Simulation summary

| crystal | case | method | remark | result |
|---|---|---|---|---|
| Sc-doped m-Hf0.75Zr0.25O2 (P21/c), 6.25 cat% Sc, with 1.56% compensating O vacancies | no applied stress, one SQS realization with cell contents Hf23Zr7Sc2O63 | r²SCAN+rVV10 | - | mean strain-clamped static permittivity, electronic plus ionic 17.6; minimum principal static dielectric constant (clamped, constant strain) 14.7; intermediate principal static κ at fixed strain 18.3; largest eigenvalue of the static dielectric tensor at fixed strain 19.7 |
| amorphous InGaZnO4 generated with a cooling rate of 3 K/ps | O atom (neighbours Zn at 1.99 Å (which has 4 O), In at 2.17 Å (6 O), In at 2.25 Å (6 O), In at 2.27 Å (6 O); 2.47 Å from the defect) at interstitial H (charge 0; as H on metal; nearest metals Zn at 1.8 Å, Zn at 1.9 Å, In at 2.5 Å, Ga at 2.8 Å and Zn at 3.4 Å) | HSE06 on r²SCAN geometries | a learned potential made the glass; the structure isn't a minimum in HSE06; this form is never the stable one in HSE06 | s-projected atomic spin population (PAW sphere) 0.003 electrons; p component of the local spin magnetization in the PAW sphere 0.070 electrons |
| NH2 adsorbed on Si-terminated MnP-type RhSi(011) (axes b < a < c) | - | rev-vdW-DF2 | - | closest N(ads)–Si(surf) contact 1.72 Å; intramolecular N–H bond length of the adsorbed species 1.02 Å |
| the gas-phase reaction GeMe3(nBu) → GeMe3 + nBu | - | ωB97M(2)//PBE0-D3(BJ) | - | bond dissociation enthalpy at 298 K 331.7 kJ/mol |
| amorphous Al2O3 surface with an OH density of 7.2 nm⁻² | reaction O-H* + AlMe3 → O-AlMe2* + CH4 (AlMe3 = trimethylaluminium) at a full inhibitor layer of acetic acid (bound by AcOH + OH* → C2H3O2* + H2O; 5.4 per nm²), lateral cell area: 1.11 nm² | HSE06-D3(BJ)//r²SCAN+rVV10 | not checked against measurements; from a constrained structure, not a true saddle; one patch of a glass that a learned potential made; the reference layer relaxed to a lower form; the slab has a lower form | apparent activation energy relative to the separated reactants 0.12 eV; reaction barrier from the adsorbed state 1.40 eV; change in transition-state energy due to the inhibitor (inhibited − uninhibited, most favorable site on each) 1.57 eV |
| diamond cubic elemental silicon | Mg_{Si}, charge -1, spin 1/2, about C3v symmetry, nucleus: Si with 3 Si at 2.32 to 2.34 Å and 1 Mg at 2.51 Å, 4.17 Å from the atom with the most spin, mean of 3 alike | PBEsol on HSE06 geometries | rough, as it's sensitive to the k-mesh; the isotropic part lacks core polarization | ²⁹Si Fermi contact term -7.39 MHz; anisotropic part b of the silicon-29 hyperfine interaction (where A∥ = a + 2b) -3.76 MHz |
| near-interfacial V_O defect with one H atom added, a-Al2O3 on a-In3GaZn2O8 | distance from interface 1 into the amorphous In3GaZn2O8: 1.3 Å | TASK | one site in one model; shallow levels aren't counted; the passivant doesn't stay bonded at the defect; includes a wider rearrangement of the stack | q(EF = E_VBM), a-In3GaZn2O8 3 e; thermodynamically stable charge state for EF at the a-In3GaZn2O8 CBM 1 e |
| unsupported w-ZnO(10-10) film (P6_3mc, 6 cation layers) | 2×1 cell, with 2 × (O replaced by 2 F) on each face per 34 Å² cell | one-shot HSE06 on r²SCAN+rVV10 orbitals and geometries | not checked against measurements; the k-mesh can miss a band edge | EA (bulk band edge, mean of both faces) 6.44 eV |